Simulation summary

Formula	Symmetry	System	Functional	Remark	Substitution energy [eV]
BaZnSe<sub>2</sub>	P4<sub>2</sub>/m	point defect In<sub>Zn</sub>, 1 out of 8	DFT-HSE06	-	1.95
MgCo<sub>2</sub>B<sub>2</sub>	I4/mmm	point defect In<sub>Mg</sub>, 1 out of 5	MACE-MPA-0 (machine-learned potential)	-	1.45
La2SiO5	P21/c	Bi substituting for Si, 1 in 4	AM05	doubtful: it includes the strain energy of another functional's geometry	7.93
LiSr3NbO6	R-3c	Na substituting for Li, 1 in 4	DFT-r2SCAN	-	0.40
Hf<sub>4</sub>BC<sub>3</sub>	Pm-3m	point defect F<sub>B</sub>, 1 out of 4	DFT-PBEsol	-	-3.81
Co<sub>2</sub>HfSi<sub>2</sub>	I4/mmm	point defect Li<sub>Hf</sub>, 1 out of 5	DFT-r2SCAN	-	2.10
La<sub>9</sub>In<sub>3</sub>N<sub>2</sub>	P-3m1	point defect Pb<sub>In</sub> (site 2 of 2), 1 out of 6	DFT-PBEsol	-	-0.36
chalcopyrite copper aluminum ditelluride	-	point defect Nb<sub>Cu</sub>, 1 out of 8	MACE-MPA-0+D3(BJ) (machine-learned potential)	-	2.66